First-principles data

Crystal & Symmetry & Case & Method & Remark & Result \\
\hline
ordered MgGe₀.₅Si₀.₅O₃ & R3 & neutral Si-on-Ge antisite defect (Si_{Ge}), 40-atom cell & PBE & - & calculated largest gap near EF 4.483 eV; calculated energy of the lowest unoccupied state relative to the highest occupied state 4.483 eV \\
Cu₃TaTe₂Se₂ & Cmm2 & - & PET-OMat-S+D3(BJ) (machine-learned potential) & - & volume 23.1 A^3/atom \\
LaNi₂SiGe(110) & I4mm & 8.2 Å film & LDA & doubtful: it includes the strain energy of another functional's geometry & E_surf 1.58 J/m2 \\
ordered GeTe₀.₅S₀.₅Se & - & neutral S-on-Ge antisite defect (S_{Ge}) (next to 2 S and 4 Se) in a sheet, 36-atom cell & PBE & - & WF 5.29 eV \\